Computed values

Formula & System & Functional & Remark & Result \\
\hline
In interstitial near the interface of noncrystalline SiO$_2$ on noncrystalline InGaZnO$_4$ (model 2) & 3.7 Å into the amorphous SiO2 from interface 2, bonded to 4 O at charge +3, bonded to 1 O at charge +1, Fermi level at the VBM of amorphous InGaZnO4, against tetragonal In & HSE & one site in one model; includes a wider rearrangement of the stack; not converged with the cell's size; a hybrid's energy for a metal is a doubtful reference; not checked against measurements & formation energy for a defect charge of +2 -5.06 eV \\
V_O near the orthorhombic HfO$_2$(100)/amorphous SiO$_2$ interface & 5.7 Å into the amorphous SiO2 from interface 1, at a site bonded to 2 Si, Fermi level at the VBM of orthorhombic HfO2, against O2 molecules & HISS & one site in one model; not checked against measurements & formation energy for a defect charge of 0 5.79 eV \\
CCCH2CC(O)O adsorbed on Ir(100) & - & optB88-vdW//rev-vdW-DF2 & the same calculation in rev-vdW-DF2 missed its lab check & formation energy taking CH$_4$(g), H$_2$O(g) and H$_2$(g) as reference states 5.57 eV \\
SiHCl$_2$ adsorbed on Si-terminated tetragonal WSi$_2$(112) precovered with 4.0 N(CH$_3$)$_2$ per nm² & periodic surface cell of 1.24 square nanometres & rev-vdW-DF2 & this method missed its lab check on clean surfaces & formation energy taking HCl(g), SiH$_4$(g) and H$_2$(g) as reference states -2.02 eV \\
CH$_3$CH$_2$CCHCCHCH* on Co/Si-terminated CoSi$_2$(110) & - & RPBE//rev-vdW-DF2 & the same calculation in rev-vdW-DF2 missed its lab check & E$_f$ (vs. CH$_4$(g), H$_2$(g)) 7.89 eV \\
AlCp adsorbed on Al/Cu-terminated η2-CuAl(001) (axes b < c < a) & - & optB88-vdW//rev-vdW-DF2 & the same calculation in rev-vdW-DF2 missed its lab check & formation energy (against AlCp(g)) -1.35 eV; E$_{form}$ (ref. Al(s), CH$_4$(g), H$_2$(g)) 5.24 eV \\
interstitial fluorine in amorphous indium gallium zinc oxide (In:Ga:Zn = 2:1:3) & site where it relaxes to a fluoride ion in the -1 charge state, d(F–Zn) = 2.09 Å, d(F–In) = 2.27, 2.37 Å, E$_F$ = E$_C$, μ_F = ½E(F$_2$) & HSE & a learned potential made the glass; not checked against measurements; one site in one model & energy of formation for charge state -1 -3.20 eV \\
Ru(CH3C(CH)CHC(CH2)CH3) adsorbed on Ru(10-15) precovered with 13.3 O per nm² & periodic surface cell of 1.35 square nanometres & optB88-vdW//rev-vdW-DF2 & the same calculation in rev-vdW-DF2 missed its lab check on clean surfaces; the layer rearranges into a higher form than its reference, and a lower one may exist; the search may have missed a lower arrangement of the layer & E$_{form}$ (ref. Ru(s), CH$_4$(g), H$_2$(g)) 6.72 eV \\
N on C's site near the interface of SiO2 on the polar faces of 4H-SiC & 1.5 Å into the 4H-SiC from interface 1, the Si face, (0001), of 4H-SiC against SiO2, at a site bonded to 4 Si, Fermi level at the VBM of 4H-SiC, against N2 molecules and graphite & r²SCAN & one site in one model; not checked against measurements & formation energy for a defect charge of +1 -2.15 eV \\
Mo((CH3)3CN)(N(CH3)2)2 adsorbed on Mo/Si-terminated tetragonal MoSi2(110) & - & optB88-vdW//rev-vdW-DF2 & the same calculation in rev-vdW-DF2 missed its lab check & formation energy referenced to solid Mo and gas-phase CH$_4$, NH$_3$ and H$_2$ 3.94 eV \\
atomic H adsorbate on Si-terminated NbSi$_2$(10$\bar{1}$2) with a preadsorbed H density of 9.8 per nm² & periodic surface cell of 1.53 square nanometres & rev-vdW-DF2 & this method missed its lab check on clean surfaces & formation energy referenced to gas-phase H$_2$ -0.23 eV; adsorption energy difference from the bare surface (positive if weaker) 0.22 eV \\
interstitial O in amorphous In-Ga oxide (In:Ga = 2:1) & at a site where it rests at charge 0 as a peroxide ion, with O bonded to In at 2.18 Å, In at 2.23 Å, In at 2.26 Å, and O bonded to In at 2.17 Å, In at 2.43 Å, In at 2.56 Å, Fermi level at the conduction band minimum, against ½O2 & r²SCAN & a learned potential made the glass; not checked against measurements, and a related check on crystals missed; one site in one model & energy of formation for charge state -2 -0.68 eV \\
CH3C(CH3)NCHCH adsorbed on Al-terminated Ni2Al3(10-11) & - & RPBE//rev-vdW-DF2 & the same calculation in rev-vdW-DF2 missed its lab check & formation energy taking CH$_4$(g), NH$_3$(g) and H$_2$(g) as reference states 5.56 eV \\
one incorporated water molecule, molecular or as an OH pair, in amorphous In-Ga-O with atomic ratio In:Ga = 1:5 & at a site beside a void where it rests at charge 0 as two hydroxyls, with O bonded to Ga at 1.92 Å, In at 2.15 Å, and O bonded to Ga at 1.95 Å, In at 2.18 Å, Fermi level at the conduction band minimum, against water vapour & HISS & a learned potential made the glass; not checked against measurements, and a related check on crystals missed; without dispersion; one site in one model; includes a lasting rearrangement of the glass & energy of formation for charge state 0 -0.68 eV \\
an O vacancy near the interface of amorphous HfO2 on amorphous Al2O3 & 3.0 Å into the amorphous Al2O3 from interface 1, at a site bonded to 3 Al, Fermi level at the VBM of amorphous HfO2, against O2 molecules & HISS & one site in one model; not checked against measurements & formation energy for a defect charge of 0 6.74 eV \\
Si vacancy defect near the (001) Si/HfSiO$_4$ interface & interface 1, upper Si (001) face/HfSiO$_4$, 8.6 Å on the Si side, 4 Si coordination at the site, E$_F$ = E$_V$ of Si, vs. Si & HSE & one site in one model; a nearby site is lower; a lower state of another sort isn't counted; not checked against measurements & formation energy for a defect charge of +2 4.21 eV \\
SiHCl$_2$* on Mo$_3$Si(110) (Si-terminated) with 5.9 I per nm² pre-adsorbed & periodic surface cell of 1.35 square nanometres & RPBE//rev-vdW-DF2 & the same calculation in rev-vdW-DF2 missed its lab check on clean surfaces; an adsorbed state may be short-lived & formation energy taking HCl(g), SiH$_4$(g) and H$_2$(g) as reference states 0.59 eV; adsorption energy difference from the bare surface (positive if weaker) 2.61 eV \\
H_i near a-SiO$_2$ on β-Ga$_2$O$_3$($\bar{2}$01) & 1.6 Å into the amorphous SiO2 from interface 2, bonded to 1 O at charge +1, bonded to 1 Ga at charge -1, Fermi level at the VBM of β-Ga2O3, against H2 molecules & r²SCAN & one site in one model; its depth differs with its charge; not checked against measurements & formation energy for a defect charge of +1 -3.30 eV \\
a Ga vacancy near the interface of Al2SiO5 on GaN(0001) & 4.1 Å into the GaN from interface 2, the N face, (000-1), of GaN against Al2SiO5, at a site bonded to 4 N, Fermi level at the VBM of GaN, against α-Ga & r²SCAN & one site in one model; not checked against measurements & formation energy for a defect charge of +1 6.95 eV; formation energy for a defect charge of 0 7.44 eV; formation energy for a defect charge of -1 8.48 eV; formation energy for a defect charge of -2 9.90 eV \\
Rh(cyclo[CCHCHCHCH]) adsorbed on Si-terminated MnP-type RhSi(011) (axes b < a < c) precovered with 15.2 Si per nm² & periodic surface cell of 1.58 square nanometres & optB88-vdW//rev-vdW-DF2 & the same calculation in rev-vdW-DF2 missed its lab check on clean surfaces; the surface itself rearranges; an adsorbed state may be short-lived & E$_{form}$ (ref. Rh(s), CH$_4$(g), H$_2$(g)) 4.17 eV; adsorption energy difference from the bare surface (positive if weaker) -0.94 eV \\
H_i near the interfaces of the Hf$_{0.5}$Zr$_{0.5}$O$_2$/SiO$_2$/Si(001) stack & 3.1 Å into the amorphous Hf0.5Zr0.5O2 from interface 2, the first interface of SiO2 with Hf0.5Zr0.5O2, bonded to 1 O at charge +1, bonded to 2 Hf + 1 Zr at charge -1, Fermi level at the VBM of Si, against H2 molecules & HSE & one site in one model; not checked against measurements & formation energy for a defect charge of +1 -0.82 eV; formation energy for a defect charge of -1 1.47 eV \\
Al(N(CH3)2)F adsorbed on Al-terminated D023-ZrAl3(110) & - & optB88-vdW//rev-vdW-DF2 & the same calculation in rev-vdW-DF2 missed its lab check & formation energy with Al(s), CH$_4$(g), NH$_3$(g), HF(g) and H$_2$(g) as reference species -1.73 eV \\
vacant As site close to the coherent, pseudomorphic In$_{0.5}$Ga$_{0.5}$As/InP(001) interface & 6.6 Å into the In0.5Ga0.5As from interface 1, at a site bonded to 2 Ga + 2 In, Fermi level at the VBM of In0.5Ga0.5As, against grey As & r²SCAN & one site in one model; not converged with the cell's size; not checked against measurements & formation energy for a defect charge of -1 3.27 eV \\
hydrogen interstitial near the heterointerface of an amorphous La$_2$O$_3$ film on amorphous SiO$_2$ & 5.5 Å into amorphous La$_2$O$_3$ from interface 1, bonded to 1 La + 1 O at charge +2 and to 4 La at charge -1, E$_F$ at the VBM of amorphous La$_2$O$_3$, vs H$_2$ molecules & r²SCAN & one site in one model; not checked against measurements & formation energy for a defect charge of +2 -2.33 eV \\
O-vacancy defect close to the Al$_2$O$_3$-on-In$_{0.5}$Ga$_{0.5}$As(001) interface (In$_{0.5}$Ga$_{0.5}$As termination: As) & 1.3 Å into the amorphous Al2O3 from interface 2, the lower As-terminated (001) face of In0.5Ga0.5As against Al2O3, at a site bonded to 3 Al, Fermi level at the VBM of In0.5Ga0.5As, against O2 molecules & HSE & one site in one model; includes a wider rearrangement of the stack; not converged with the cell's size; a lower structure may be missing; not checked against measurements & formation energy for a defect charge of +2 4.67 eV \\
interstitial H near the monoclinic ZrO$_2$(001)/amorphous SiO$_2$ interface & interface 2, depth 6.8 Å (a-SiO$_2$), coordinated by 1 O at charge +1 and by 1 Si at charge -1, E$_F$ = m-ZrO$_2$ VBM, H$_2$ reference molecules & HSE & one site in one model; its depth differs with its charge; not checked against measurements & formation energy for a defect charge of +1 -2.59 eV \\
Rh(C$_2$H$_4$)(acac) adsorbed on the Rh(100) surface & acac: acetylacetonate & rev-vdW-DF2 & this method missed its lab check & formation energy referenced to solid Rh and gas-phase CH$_4$, H$_2$O and H$_2$ 5.21 eV \\
low-density amorphous InGaZnO$_4$ (4.75 g/cm³) with one O atom replaced by N & O site with Ga–O = 1.84 Å and In–O = 2.04, 2.11 Å before defect formation, E$_F$ = E$_{CBM}$, chemical potentials from ½N$_2$ and ½O$_2$ & r²SCAN & a learned potential made the glass; not checked against measurements, and a related check on crystals missed; one site in one model & energy of formation for charge state +1 5.26 eV \\
MoO2(acac)2 adsorbed on Mo(321) & acac: acetylacetonate & optB88-vdW//rev-vdW-DF2 & the same calculation in rev-vdW-DF2 missed its lab check; some starts fell apart, so it may be short-lived & formation energy referenced to solid Mo and gas-phase CH$_4$, H$_2$O and H$_2$ 2.66 eV \\
N vacancy close to the Si(111)/Si$_3$N$_4$ interface & 3.2 Å into the a-Si$_3$N$_4$ layer from interface 1, bonded to 3 Si, E$_F$ at E$_V$(Si), reference: N$_2$ molecules & r²SCAN & one site in one model; not checked against measurements & formation energy for a defect charge of +1 4.79 eV; formation energy for a defect charge of 0 4.84 eV; formation energy for a defect charge of -1 5.51 eV \\
O_i defect in amorphous Ga-Zn oxide, cation ratio Ga:Zn = 1:2 & at a site where it rests at charge 0 as a peroxide ion, with O bonded to Zn at 1.96 Å, Ga at 1.98 Å, and O bonded to Ga at 1.89 Å, Zn at 2.08 Å, Fermi level at the conduction band minimum, against ½O2 & HSE & a learned potential made the glass; not checked against measurements, and a related check on crystals missed; a single hole may be bound too weakly; one site in one model & energy of formation for charge state -1 -0.34 eV \\
interstitial H near the interface of SiO2 on Si(110) & 0.3 Å into the Si from interface 1, bonded to 1 Si at charge +1, bonded to 1 Si at charge -1, Fermi level at the VBM of Si, against H2 molecules & r²SCAN & one site in one model; not checked against measurements & formation energy for a defect charge of +1 0.41 eV; formation energy for a defect charge of -1 1.74 eV \\